Simulation summary

formula & symmetry & method & shear modulus [GPa] & Young's modulus [GPa] & experiment \\
\hline
hafnium lead carbide MAX phase & - & r²SCAN & 82 & 205 & - \\
CsSc2Cl7 & P21/m & r²SCAN+rVV10 & 9 & 22 & - \\
Ge3 Mn5 & P6$_3$/mcm, #193 & r²SCAN & 61 & 153 & - \\
La1 Mg2 Ni1 & Cmcm, #63 & r²SCAN+rVV10 & 18 & 50 & - \\
Al3 Se1 & R$\bar{3}$m, #166 & r²SCAN+rVV10 & 35 & 89 & - \\
K2BH4 & P21/m & r²SCAN & 3 & 8 & - \\
Na4VO4 & P-1 & r²SCAN & 29 & 75 & - \\
Co1 Sn2 Tb1 & P2$_1$/m, #11 & r²SCAN & 33 & 87 & - \\
ζ-Fe2N-type tungsten semicarbide & - & r²SCAN & 176 & 453 & W2C (close-packed hexagonal, P63/mmc): Young's modulus 421 GPa \\
As1 Fe1 Ti1 & Pnma, #62 & r²SCAN & 79 & 200 & - \\
Sc4AsS3 & I4/mmm & GGA-PBEsol & 60 & 151.7 & - \\
antiperovskite Co$_3$ZnC & - & r²SCAN & 93 & 243 & - \\
O6 Ti1 V2 & P4$_2$/mnm, #136 & r²SCAN+U & 125 & 322 & - \\
Sb4 Se3 Te3 & R3m, #160 & r²SCAN+rVV10 & 20 & 51 & - \\
Co2 In4 Sn1 Zr4 & P2/m, #10 & r²SCAN & 63 & 156 & - \\
Zr4AsTe5 & C2/m & r²SCAN+rVV10 & 38 & 94 & - \\
Li1 N1 Sr1 & P4$_2$/mmc, #131 & r²SCAN & 29 & 76 & - \\
3R-AgScO$_2$ & - & r²SCAN & 39.8 & 109 & - \\
C1 Pb1 Ti3 & Cmcm, #63 & r²SCAN & 77 & 192 & - \\
Ni3 Rh13 & Amm2, #38 & r²SCAN & 97 & 257 & - \\
Ca1 Li2 O2 & P$\bar{3}$m1, #164 & r²SCAN+rVV10 & 77 & 184 & - \\
Hg1 O1 Zr3 & Cmcm, #63 & r²SCAN & 69 & 178 & - \\
TaMnPt6 & P4/mmm & r²SCAN & 102 & 270 & - \\
Y2TiWO8 & C2 & r²SCAN & 70 & 183 & - \\